compound; symmetry; case; method; volume [Å³ per atom]
MgBeSn2P4; I-4; -; PET-OMAD-S (machine-learned potential); 22.0
rhombohedral Mg3Zr2; R-3m; under biaxial strain of +1% in the (0001) plane; rVV10; 23.7